First-principles data

1. Si in place of one Ru atom 0.7 Å below the Ru(10-10) surface: RPBE on rescaled rev-vdW-DF2 geometries (remark: the same calculation in rev-vdW-DF2 missed its lab check on pure metals) substitution energy (Si taken from solid Si, Ru returned to solid Ru) -1.50 eV, segregation energy (from the like site 4.6 Å deep, negative if this site is favored) -1.15 eV
2. (3-dimethylaminopropyl)dimethylindium adsorbed on bare Cu(111), non-dissociative adsorption, θ = 1.14 nm⁻²: r²SCAN+rVV10 in VASP (remark: this method missed its lab check; partly dissociated, with a bond stretched by over 18%; at best metastable, as a reacted form is lower in r2SCAN+rVV10) adsorption energy (negative if bound) -1.41 eV
3. 4H-silicon carbide, carbon–hydrogen complex ($\mathrm{C_{Si}}$–$\mathrm{H_{i}}$), 4H polytype, charge 0, Cs symmetry, local vibrational mode: the highest of 5, mainly a stretch of C-H: HSE06 at r²SCAN's lattice (remark: rough, as the stretch pulls hard on its neighbours) harmonic wavenumber 2892 cm-1
4. alpha-quartz silica, nitrogen interstitial ($\mathrm{N_{i}}$), spin-polarized, total moment 0 μB at charge state -1 and 1 μB at charge state -2, not the lowest-energy structure but a metastable one at charge state -1: DD-r²SCAN (remark: a lower electronic state was found; one charge is never the lowest (negative U); one vibration describes it poorly; from an extrapolated curve; such values missed their lab check) Huang Rhys factor (charge -2, from the geometry of charge -1) 160
5. Ir_3/ZrN(100) (clean surface), lowest-energy non-flat-lying structure: r²SCAN+rVV10 (remark: the program warned about an electronic state) shortest Ir-Ir distance within the cluster 2.39 Å, shortest distance to a surface N atom 2.01 Å, net Bader charge on the cluster -1.86 e, net Hirshfeld spin moment on the cluster 0.0 μB, adhesion energy against the free cluster frozen in this shape (positive if bound) 10.98 eV
6. amorphous InGaO_x (In/Ga = 3/1), Ga atom (bonded to 4 O; 2.93 Å from the defect) at interstitial H (charge +1; as a hydroxyl; nearest metals In at 2.5 Å, In at 2.7 Å, In at 2.7 Å, Ga at 2.8 Å and Ga at 2.9 Å): LAK on r²SCAN geometries (remark: such values missed their lab check; a learned potential made the glass; includes a lasting rearrangement of the glass) quadrupole coupling C_Q of ⁷¹Ga 10.6 MHz
7. Si(100)-(2×1), with one OH and one H on each dimer, and every OH on the same side of the row, recoil ejection of H from the surface, outermost H coordinated to 1 O of the surface, kicked straight out along the normal, lateral cell area 1.18 nm², 0 K: PBEsol on r²SCAN geometries (remark: the same calculation in r2SCAN missed its lab check on differences between elements' cohesive energies) frozen-atom removal energy (to take neutral H far away with every atom frozen) 4.51 eV
8. AlN(10-10), with one F on each top Al and one H on each top N, band of the N-H stretch of weakly hydrogen-bonded NH bonded to three Al (6 modes per cell), cell area 0.9 nm²: PBEsol mean length of the stretching bonds 1.039 Å
9. beta-silicon nitride (space group #176), carbon–hydrogen complex ($\mathrm{C_{Si}}$–$\mathrm{H_{i}}$), spin magnetic moments of 0 and 1 μB in charge states -1 and -2, respectively: r2SCAN (remark: it has rearranged away from the named sites; one charge is never the lowest (negative U); one vibration describes it poorly; from an extrapolated curve; such barriers missed their lab check, and real ones can be far lower) classical capture barrier from the configuration-coordinate curves (electron capture at charge -1) 0.37 eV, Marcus capture barrier (electron capture at charge -1) 0.16 eV, Marcus capture barrier (hole capture at charge -2) 0.54 eV
10. gas-phase ion-pair formation e⁻ + Se(iPr)2 → Se(iPr)⁻ + iPr⁺ + e⁻: r²SCAN-D4//ωB97X-D3(BJ) (remark: not checked against measurements) thermochemical threshold energy at 0 K 7.92 eV
11. gaseous Rh(OAc)3, name: tris(acetato)rhodium: binary-encounter-Bethe (BEB) theory on Hartree-Fock orbitals with an ωB97M-V threshold (remark: not checked against measurements; its ionization threshold is unsure; Hartree-Fock's electronic state may differ from DFT's) total electron-impact ionization cross section at 70 eV 23.5 Å², total electron-impact ionization cross section at 100 eV 24.2 Å², total electron-impact ionization cross section at 200 eV 20.8 Å², total electron-impact ionization cross section at 500 eV 13.0 Å², total electron-impact ionization cross section at 1000 eV 8.06 Å²
12. gaseous Si(NHMe)(OMe)3: PBE0-D3(BJ) dipole moment 1.11 D, HOMO energy -6.83 eV, calculated HOMO-LUMO gap 6.62 eV, zero-point energy 482.4 kJ/mol, standard entropy at 298 K 492 J/(mol K), harmonic wavenumber of the strongest infrared band 1150 cm-1
13. SiO$_{2}$ film on the Si(110) substrate, interstitial H (charge +1; 4.3 Å into the amorphous SiO2 from the interface; nearest its centre are H at 0.0 Å, O at 1.0 Å and O at 2.0 Å) in a stack: PBEsol on HSE06 geometries (remark: atoms' shifts narrowly missed their lab check; one small model of the interface) initial-state O 1s binding-energy shift caused by the defect (one atom 3.4 Å from the defect's centre) 0.94 eV, initial-state Si 2p binding-energy shift caused by the defect (one atom 3.4 Å from the defect's centre) 0.65 eV, initial-state O 1s binding-energy shift caused by the defect (one atom 3.5 Å from the defect's centre, the lower in value of 2 sorts there) 0.54 eV, initial-state O 1s binding-energy shift caused by the defect (one atom 3.5 Å from the defect's centre, the higher in value of 2 sorts there) 1.09 eV
14. reaction CH$_{3}$* + O* → CH$_{2}$* + OH* on the Rh(111) surface: harmonic transition-state theory on rev-vdW-DF2 (remark: this method missed its lab check on barriers) log10 of the forward rate constant in s⁻¹ (200 °C, per site at unit coverages) 0.4, log10 of the forward rate constant in s⁻¹ (300 °C, per site at unit coverages) 2.6, log10 of the forward rate constant in s⁻¹ (400 °C, per site at unit coverages) 4.2, log10 of the backward rate constant in s⁻¹ (300 °C, per site at unit coverages) 3.2
15. gaseous HSO2, name: hydridodioxosulfur: PBE0-D3(BJ)//ωB97X-D3(BJ) (remark: this method's mean absolute error is over its lab check's limit) adiabatic electron affinity 2.40 eV
16. amorphous oxide with a metal composition of In:Ga:Zn = 1:3:6, O atom (bonded to 2 In and 2 Zn; 3.80 Å from the defect) at an O vacancy (charge +2; the missing O was bonded to 1 In and 3 Zn; nearest metals Zn at 2.2 Å, In at 2.4 Å, Zn at 2.8 Å, Ga at 3.0 Å and Zn at 3.0 Å): r2SCAN (remark: such values missed their lab check; a learned potential made the glass) quadrupole coupling C_Q of ¹⁷O 2.46 MHz, field-gradient asymmetry η 0.83
17. Cu(001)/Rh(001) interface between fcc Cu and fcc Rh, listed from the bottom up, coherent, strained by up to 3.1%, close-packed rows parallel: r2SCAN (remark: an idealized interface) interlayer spacing (between the lower Cu and the upper Rh) 1.88 Å, shortest Cu-Rh distance (between the lower Cu and the upper Rh) 2.63 Å
18. SiHN(CH$_{3}$)$_{2}$* → N(CH$_{3}$)$_{2}$* + SiH* step on the Si-terminated IrSi(011) surface, indexed with b < a < c: optB88-vdW//rev-vdW-DF2 (remark: not checked against measurements) reaction energy (each species adsorbed separately) 0.67 eV
19. reduced-density amorphous InGaZnO$_{4}$ (ρ = 4.75 g cm⁻³), In atom (bonded to 5 O; 2.52 Å from the defect) at an O vacancy holding two H (charge 0; as two H on metals; the missing O was bonded to 1 In and 3 Zn; nearest metals Zn at 1.9 Å, In at 2.0 Å, Zn at 2.1 Å, Zn at 2.9 Å and Zn at 3.1 Å): LAK on r²SCAN geometries (remark: such values missed their lab check, which had only other elements; a learned potential made the glass) quadrupole coupling C_Q of ¹¹⁵In -94 MHz
20. amorphous In-Ga-Zn oxide (In:Ga:Zn = 5:1:3), In atom (neighbours O at 2.09, 2.10, 2.18, 2.27, 2.33 and 2.40 Å; nearest metal Zn at 3.08 Å), defect-free, quenched sample 4: r2SCAN (remark: not checked against measurements; a learned potential made the glass) initial-state In 1s binding-energy shift (relative to its element's mean in the defect-free film) -0.23 eV
21. Ge(100)-2×1:H, with a single H on every dimer atom, reaction PCl3 → PCl2* + Cl*, cell footprint 1.28 nm², gas pressure set to 10 Pa: transition-state theory on optB88-vdW//r²SCAN+rVV10 (remark: r2SCAN+rVV10 missed its lab check on sticking probabilities; a lower path may exist; a structure isn't fully relaxed; other bonds change too; the product can fall back, so it assumes a further step that takes 1 s; the saddle may be that of another motion; with estimated vibrations) log10 of the net rate per site in s⁻¹, ignoring competing reactions (150 °C) -16.7, log10 of the net rate per site in s⁻¹, ignoring competing reactions (250 °C) -13.4, log10 of the net rate per site in s⁻¹, ignoring competing reactions (350 °C) -11.7, log10 of the net rate per site in s⁻¹, ignoring competing reactions (450 °C) -11.7
22. surface-hydroxylated m-ZrO$_{2}$($\bar{1}$11) (4.5 OH_br/nm²), surface Zr atom (bonded to 6 O, and to O of the adsorbate; 1.6 Å below the adsorbate-free surface's top heavy atom) beside intact adsorbed Mo(CO)6, adsorbed at an areal density of 0.75/nm²: PBEsol ΔSCF on r²SCAN+rVV10 geometries (remark: its lab check passed, but had no case like this; its calibration, in a metal, may not carry over; less sure for a transition metal in a compound) core-level Zr 3d5/2 binding energy (from the vacuum level of the adsorbate-free surface, calibrated to one measured line) 185.60 eV
23. gaseous RuHCl, name: chlorohydridoruthenium: PBE0-D3(BJ)//ωB97X-D3(BJ) (remark: a ground state's spin is unsure) electronic energy of the triplet relative to the quintet 0.07 eV
24. N$_{2}$O on clean CoSi$_{2}$(111) with a Si-Co-Si trilayer termination, non-dissociative adsorption, θ = 0.91 nm⁻²: rev-vdW-DF2 (remark: at best metastable, as a reacted form is lower in r2SCAN+rVV10) shortest bond from adsorbate N to surface Co 1.89 Å